According to MS-PBEl, orthorhombic Cs2K4I5Br (Amm2) (remark: doubtful: it includes the strain energy of another functional's geometry) has a mixing enthalpy with respect to I4/mmm CsK2Br3 and I4/mmm CsK2I3 of 7.615 meV per atom.